Simulation summary

According to r2SCAN + Landauer transport, Ag at the Σ9 symmetric tilt GB in bcc Mo with boundary plane (114) and tilt axis [11̄0] (substitutional at Mo site, 2.37 solute atoms/nm²) (remark: this method missed its lab check on pure metals' clean boundaries; may not be converged) has an impurity-induced excess boundary resistance (resistance × area) of 0.046 fΩ m², a resistance–area product (RA) of 0.937 fΩ m², a mean reflection coefficient for electrons of 53.5 % and a Landauer conductance per unit area of 0.5709 ×10¹⁵ S/m².
At the r2SCAN + Landauer transport level, F at the asymmetric 52.2° grain boundary (3 -4 0)/(2 -11 10) (Σ75) in fcc Cu (lowest arrangement found, 8.34 solute atoms per nm²) (remark: this method missed its lab check on pure metals' clean boundaries; the solute changed the boundary's structure) shows an impurity-induced excess boundary resistance (resistance × area) of 0.982 fΩ m², a resistance–area product (RA) of 1.18 fΩ m², a mean reflection coefficient for electrons of 57.9 % and a Landauer conductance per unit area of 0.4917 ×10¹⁵ S/m².
According to r2SCAN + Landauer transport, Al at the symmetric (112̄4)[11̄00] tilt GB in Ru (hcp) (substitutional at Ru site, 3.1 solute atoms/nm²) (remark: this method missed its lab check on pure metals' clean boundaries; may not be converged) has an impurity-induced excess boundary resistance (resistance × area) of 0.192 fΩ m², a resistance–area product (RA) of 0.935 fΩ m², a mean reflection coefficient for electrons of 62.2 % and a Landauer conductance per unit area of 0.6654 ×10¹⁵ S/m².